r2SCAN+rVV10 shifted to the HSE06 gap predicts that ZnC₆H₂O₄N₂·2H₂O in P1̄, no. 2 has an absorption threshold for vertical transitions at α = 1 μm⁻¹ of 4.06 eV, a calculated absorption threshold measured from the band-gap energy of 0.46 eV, an absorption threshold for vertical transitions at α = 10 μm⁻¹ of 4.86 eV, a coefficient of direct absorption for 589 nm light of 0.00 per μm and an ideal solar cell efficiency η (thickness L = 0.5 μm, direct absorption) of 0.0 %.